Computed values

reaction Al(Me-amd)(CH3)2* → Al(Me-amd)(CH3)* + CH3* on Al-terminated θ-CuAl2(001), Me-amd: N,N'-dimethylacetamidinate | rev-vdW-DF2 (remark: this method missed its lab check; the barrier may be far too high, as the top wasn't joined to the reactant; no saddle, as the path falls straight to the products) | barrier along the proposed path, relative to the adsorbed reactant: 0.57 eV | E_max(proposed path) − E(gas-phase reactant): -1.20 eV
bare (110)-oriented Cu, band of the symmetric Cu-Cl stretch of Cl bonded to two Cu (one mode per cell) at the reacting site after the step MoO2Cl2 → MoO2Cl* + Cl*, supercell cross-section 1.1 nm² | rev-vdW-DF2 (remark: such values missed their lab check in r2SCAN+rVV10; the product may have lower forms) | harm. freq.: 308 cm^-1
an isolated pair of neutral La and Re atoms, lowest electronic state found, head-on collision, by centre-of-mass energy | scalar-relativistic Hartree-Fock (remark: not checked against measurements; lacks spin-orbit coupling, which matters here) | apsis of the collision at 3 eV: 2.049 Å | apsis of the collision at 10 eV: 1.762 Å | apsis of the collision at 30 eV: 1.523 Å | apsis of the collision at 100 eV: 1.258 Å | apsis of the collision at 300 eV: 1.018 Å
single Au adatom at a close-packed step of Ag(100) | transition-state theory on PBEsol with r²SCAN+rVV10's prefactor (remark: the same calculation in r2SCAN+rVV10 missed its lab check on barriers; the prefactor is assumed, and may be tenfold off) | step-edge exchange rate per path for adatom descent at 25 °C: 670 s⁻¹ | step-edge exchange rate per path for adatom descent at 100 °C: 53000 s⁻¹ | step-edge exchange rate per path for adatom descent at 250 °C: 7.9e+06 s⁻¹ | step-edge exchange rate per path for adatom descent at 400 °C: 1.3e+08 s⁻¹
transition state in the aqueous oxidation of the Ge-H bond of Ge(GeH3)3-H (a cluster model of germanium) by H2O2 with F⁻, 3 further explicit waters, etchant at 1 mol/L, its parts already together, one-step oxidation; at this point: Ge-O forms, H-O forms, Ge-H breaks, O-O breaks and H transfer | ωB97M-V/SMD//B3LYP-D4 (remark: probably too high, as this functional overestimates saddles with a long O-O bond) | Wiberg bond index of the Ge–H bond to the leaving group: 0.63 | IAO-derived charge of the germanium center: 0.07 e | IAO charge on the leaving H: 0.05 e | forming-bond Ge–O Wiberg index: 0.12
5-coordinated surface site of GaF3 (01-12), reaction Ga(tfac)* + F* + Htfac(g) → Ga(tfac)2* + HF(g) (tfac = trifluoroacetylacetonate) at a top Ga atom (originally bonded to 5 F), 2.01 nm^2 surface supercell | RPBE//r²SCAN+rVV10 (remark: not checked against measurements; a state may be metastable) | ligand-uptake reaction energy: 1.78 eV
monoclinic gallium oxide, Ca_Ga–Li_i center, charge +1, spin 1/2, on the Ga site with 6 O at a mean 2.00 Å, about C1 symmetry, nucleus: Ca with 6 O at 2.14 to 2.31 Å, part of the defect, 2.31 Å from the atom with the most spin | PBEsol on HSE06 geometries | calcium-43 NQCC: -3.38 MHz | atomic spin population (Voronoi partitioning): -0.003 electrons
amorphous indium silicon oxide (In:Si = 14:1 in atomic ratio) with interstitial hydrogen | DD-PBE0 (remark: a learned potential made the glass; not checked against measurements; leaves out levels buried in the valence band; some of its traps are shallow in r2SCAN, and may ionise in a larger cell) | standard deviation over sites of the occupied Kohn-Sham defect level, charge -1, hydroxyl beside two trapped electrons: 0.39 eV
vapor-phase conversion of Rh(CH2CHCH2)(CO)2 into RhH(CH2CHCH2)(SiH3)(CO)2 via SiH4 oxidative addition | r²SCAN-D4//ωB97X-D3(BJ) (remark: the same calculation in ωB97M-V missed its lab check on activation energies; a lower saddle may exist; part of the path wasn't followed, so the barrier may be higher) | enthalpy of the singlet transition state relative to the separated reactants at 298 K: -1.4 kJ mol⁻¹
an intermediate of the gas-phase ligand exchange Cu(P(CH3)3)Cp + AlCl3 → Cu(P(CH3)3)Cl + AlCpCl2, singlet, with both the old and the new bonds | ωB97X-D3(BJ) | entropy relative to the separated reactants at 298 K and 1 bar: -178.7 J/(mol K) | total Hirshfeld charge of the reactant 1 fragment: 0.34 e
silicon-rich hydrogenated amorphous silicon nitride (SiN:H) with 13% H (modelled as Si52N56H16), reaction Si-H + H2 → Si-H + H2 of one molecule with one Si-H bond, at one 1.48 Å bond picked for a low product, with the attacked Si bonded to 2 H and 2 N, and the leaving H to 1 Si | transition-state theory on r²SCAN+rVV10 (remark: not checked against measurements; the glass is a bond-switching model; other bonds change too; no tunnelling or back reaction) | lg A at 25 °C (prefactor A in s⁻¹, incl. ZPVE contribution): 12.2 | log₁₀ k (k in s⁻¹, from the reactant complex, 400 °C): -7.1 | log₁₀ of the pseudo-first-order rate constant per bond in s⁻¹, in equilibrium with gas at 1 bar and 400 °C: -12.3 | lg A at 400 °C (prefactor A in s⁻¹, incl. ZPVE contribution): 11.7 | log₁₀ k (k in s⁻¹, from the reactant complex, 900 °C): 0.7 | log₁₀ of the pseudo-first-order rate constant per bond in s⁻¹, in equilibrium with gas at 1 bar and 900 °C: -4.3
RuTi (Pm-3m), F trapped at a vacancy of Ti | r²SCAN+rVV10 on rescaled r²SCAN geometries (remark: not checked against measurements) | log₁₀ cv for 50% F trapping at 100 °C (cv in vacancies per host atom): -32.9 | log₁₀ cv for 50% F trapping at 400 °C (cv in vacancies per host atom): -18.6 | log₁₀ cv for 50% F trapping at 800 °C (cv in vacancies per host atom): -12.0